First-principles data

1. MnHgS2 (P-4m2, No. 115): r2SCAN+rVV10 theoretical density 5.73 g/cm^3, formation energy ΔEcp relative to the most competing phases 28 meV atom⁻¹, E_coh per atom 3.23 eV per atom
2. Tl2BrCl (Fm-3m): r2SCAN+rVV10 theoretical density 7.49 g/cm^3, formation energy ΔEcp relative to the most competing phases 6 meV atom⁻¹, E_coh per atom 2.95 eV per atom
3. H3SI (R3m, No. 160): r2SCAN+D4 theoretical density 3.01 g/cm^3
4. MgLi4P2 (R3m, No. 160): DFT-r2SCAN theoretical density 1.79 g/cm^3, formation energy ΔEcp relative to the most competing phases 22 meV atom⁻¹, E_coh per atom 2.93 eV per atom